First-principles data

reaction AlH2(EtCp)* → AlH2* + (EtCp)* on Al/Co-terminated CoAl(110) | harmonic transition-state theory on r2SCAN+rVV10//rev-vdW-DF2 (remark: the same calculation in rev-vdW-DF2 missed its lab check on barriers; an adsorbate's ring lies on the surface, and has nearly left its metal; the saddle has no imaginary mode on a rigid slab; the energy of spin polarization is rev-vdW-DF2's; the slab's lower magnetic state isn't used) | log10 of the forward rate constant in s⁻¹ at 200 °C: 5.5 | log10 of the forward rate constant in s⁻¹ at 300 °C: 6.9 | log10 of the forward rate constant in s⁻¹ at 400 °C: 7.8
the reaction MoOF4* + Si* → MoOF3* + SiF* on Mo(110) precovered with 10.7 Si per nm², 1.12 nm² cell | harmonic transition-state theory on RPBE//rev-vdW-DF2 (remark: an adsorbed state may be short-lived; a lower path, on which other bonds change too, may exist; the barrier may be too low, as DFT didn't follow the whole path; DFT didn't follow the whole path; may be too fast, as any rise to the separated fragments isn't counted) | log10 of the forward rate constant in s⁻¹ at 200 °C, per site at unit coverages: 6.4 | log10 of the forward rate constant in s⁻¹ at 300 °C, per site at unit coverages: 7.5 | log10 of the forward rate constant in s⁻¹ at 400 °C, per site at unit coverages: 8.2
surface reaction SiBr2I(ads) → SiBr2(ads) + I(ads) on ScSi(010) with mixed Sc/Si termination (c < a < b) | harmonic transition-state theory on rev-vdW-DF2 (remark: this method missed its lab check on barriers; the saddle is mainly another motion than the bond's breaking; further bonds break past the saddle) | log10 of the forward rate constant in s⁻¹ at 200 °C: 11.5 | log10 of the forward rate constant in s⁻¹ at 300 °C: 11.7 | log10 of the forward rate constant in s⁻¹ at 400 °C: 11.9 | log10 of the site-normalized backward rate constant in s⁻¹ at unit coverages, 300 °C: -0.1
the reaction IrH(PF3)4* → Ir(PF3)4* + H* on Ir(111) precovered with 1.9 PF3 per nm², 1.61 nm² cell | harmonic transition-state theory on RPBE//rev-vdW-DF2 (remark: an adsorbed state may be short-lived; only a state on top of the layer, and a chemisorbed one may have been missed; no saddle, as the path falls straight to the products; may be too fast, as any rise to the separated fragments isn't counted; further bonds break past the saddle; the reactant is unbound in this method, so this means little) | log10 of the forward rate constant in s⁻¹ at 200 °C: -3.2 | log10 of the forward rate constant in s⁻¹ at 300 °C: -0.7 | log10 of the forward rate constant in s⁻¹ at 400 °C: 1.1
the reaction NiCp(NO)* → Ni(cyclo[CCHCHCHCH])(NO)* + H* on Ni-terminated δ-Ni2Si(100) (axes b < a < c) precovered with 5.7 CH3 per nm², 1.05 nm² cell | harmonic transition-state theory on r2SCAN+rVV10//rev-vdW-DF2 (remark: the same calculation in rev-vdW-DF2 missed its lab check on clean surfaces' barriers; the layer rearranges into a higher form than its reference, and a lower one may exist; may be too fast, as any rise to the separated fragments isn't counted) | log10 of the forward rate constant in s⁻¹ at 200 °C: -0.1 | log10 of the forward rate constant in s⁻¹ at 300 °C: 2.4 | log10 of the forward rate constant in s⁻¹ at 400 °C: 4.1 | log10 of the unblocked reaction probability per gas-surface encounter at 300 °C (no blocking by the layer): -0.5
loss of one H atom from adsorbed CH3CH(CH3)OH to the Ru(0001) surface, leaving CH3CH(CH2)OH* and H*, at an oxygen precoverage of 9.8 atoms per nm², 1.02 nm² surface supercell | harmonic transition-state theory on optB88-vdW//rev-vdW-DF2 (remark: the same calculation in rev-vdW-DF2 missed its lab check on clean surfaces' barriers; the barrier may be too high, as the path starts above the reactants' lowest state; may be too fast, as any rise to the separated fragments isn't counted) | log10 of the forward rate constant in s⁻¹ at 200 °C: 1.2 | log10 of the forward rate constant in s⁻¹ at 300 °C: 3.0 | log10 of the forward rate constant in s⁻¹ at 400 °C: 4.2
bond scission in Si3H8* to give SiH3SiH2* and SiH3* on Si-terminated NbSi2(10-12) with a pre-existing Cl adlayer of 9.1 atoms per nm², 1.53 nm² surface supercell | harmonic transition-state theory on RPBE//rev-vdW-DF2 (remark: the surface itself rearranges; an adsorbed state may be short-lived; it may split as it lands; the layer has a lower arrangement that the search missed; the layer rearranges into a higher form than its reference, and a lower one may exist; the search may have missed a lower arrangement of the layer; may include a further rebuilding of the surface; getting through the layer probably has a higher barrier; only an estimate, as no saddle converged; the reactant is unbound in this method, so this means little) | log10 of the forward rate constant in s⁻¹ at 200 °C: -16.3 | log10 of the forward rate constant in s⁻¹ at 300 °C: -11.8 | log10 of the forward rate constant in s⁻¹ at 400 °C: -8.6
step HCl* → Cl* + H* on the Si-terminated PtSi(011) surface, axes b < a < c, with a F precoverage of 10.1 nm⁻², 1.58 nm² surface supercell | harmonic transition-state theory on RPBE//rev-vdW-DF2 (remark: the surface itself rearranges; the layer rearranges into a lower form than its reference; an adsorbed state may be short-lived; the layer has a lower arrangement that the search missed; the barrier may be far too high, as the path may not begin at the reactant's lowest pose; counts from the reactant's rearranged layer; the top may be too high, as its layer is in a higher form than the reactant's; may include a further rebuilding of the surface; the saddle is mainly another motion than the bond's breaking) | log10 of the forward rate constant in s⁻¹ at 200 °C: 0.6 | log10 of the forward rate constant in s⁻¹ at 300 °C: 2.4 | log10 of the forward rate constant in s⁻¹ at 400 °C: 3.6